formula & space group & system & method & remark & result & lab value \\
\hline
GeSi6C7 & Imm2 & - & DFT-PBEsol & - & hole mass (harmonic mean over directions) 0.511 m_e & - \\
Ag3 Cu1 S8 Si2 Zn2 & P1 & - & DFT-r2SCAN & - & hole mass (harmonic mean over directions) 0.905 m_e & - \\
Al2SeS & Cm & - & SCAN & - & hole mass (harmonic mean over directions) 0.509 m_e & - \\
K2HgSiTe4 & I-42m & +0.75% uniaxial strain along [001] & DFT-r2SCAN & doubtful & hole mass (harmonic mean over directions) 0.779 m_e & - \\
C1 Se2 & Pa$\bar{3}$ & at 2 GPa & DFT (LDA) & - & hole mass (harmonic mean over directions) 0.657 m_e & - \\
C$_7$H$_5$IO$_2$ & P2$_1$ & at 1.5 GPa & DFT (LDA) & doubtful & hole mass (harmonic mean over directions) 1.420 m_e & - \\
S1 Se1 Sn1 Zn1 & P6$_3$mc & - & GLLB-SC & - & hole mass (harmonic mean over directions) 0.641 m_e & - \\
Al1 In1 S3 & R3c & - & DFT-PBEsol & - & hole mass (harmonic mean over directions) 0.654 m_e; shear modulus (Hill average) 39.22 GPa; Young's modulus (Hill average) 102.5 GPa; elastic constant C11 153.7 GPa; elastic constant C12 72.65 GPa & - \\
S4 Sr1 Tl2 Zn2 & C2/m & - & MVS & - & hole mass (harmonic mean over directions) 0.478 m_e & - \\
As2 S2 Se1 & R$\bar{3}$m & -0.75% biaxial strain in the (0001) plane & DFT-r2SCAN & - & hole mass (harmonic mean over directions) 0.530 m_e & - \\
scheelite-type CaMoO$_4$ & - & - & DFT-PBEsol & doubtful & hole mass (harmonic mean over directions) 2.106 m_e & - \\
Au1 Cs4 O2 Rb1 Se1 & P4/mmm & - & TASK & doubtful & hole mass (harmonic mean over directions) 2.006 m_e & - \\
F4 K1 La1 & P4/mmm & - & DFT-HSE06 & doubtful & hole mass (harmonic mean over directions) 2.714 m_e & - \\
I2 La2 Pb1 & R$\bar{3}$m & - & HLE17 & doubtful & hole mass (harmonic mean over directions) 2.005 m_e & - \\
Mn1 Ni1 O8 S2 & P$\bar{3}$m1 & - & DFT-PBEsol & doubtful & hole mass (harmonic mean over directions) 3.507 m_e & - \\
Mo1 Se2 & P$\bar{6}$m2 & - & r²SCAN+D3(BJ) & - & hole mass (harmonic mean over directions) 1.192 m_e; median energy of the optical transitions 3.864 eV & Mo1 Se2 (phase not stated): hole mass 0.75 m_e (monolayer, spin-resolved, heavier of two spin-split valence bands) \\
Xe & Fm$\bar{3}$m & - & TPSS & - & hole mass (harmonic mean over directions) 2.189 m_e & - \\
Bi2 Ca1 O6 & P$\bar{3}$1m & +0.5% biaxial strain in the (10-10) plane & mBJ & - & hole mass (harmonic mean over directions) 5.247 m_e & - \\
PbFBr & Cmcm & - & vdW-DF-cx & doubtful & hole mass (harmonic mean over directions) 0.569 m_e & - \\
Ag2 Be1 Se4 Sn1 & I$\bar{4}$ & - & DFT-PBEsol & - & hole mass (harmonic mean over directions) 0.183 m_e & - \\
F6 Pb1 Rb1 Rh1 & F$\bar{4}$3m & at 4 GPa & DFT (LDA) & doubtful & hole mass (harmonic mean over directions) 4.243 m_e & - \\
Hf3 S5 Se1 & Cm & +0.75% shear strain between [010] and [100] & r²SCAN+D3(BJ) & - & hole mass (harmonic mean over directions) 0.475 m_e; energy relative to the unstrained cell 0.094 meV/atom; shear stress 0.183 GPa & - \\
Ba1 O5 Pb1 Zr1 & C2/c & - & DFT-r2SCAN & - & hole mass (harmonic mean over directions) 0.746 m_e & - \\
F & I4/m & - & r²SCAN+D3(BJ) & - & hole mass (harmonic mean over directions) 5.718 m_e & - \\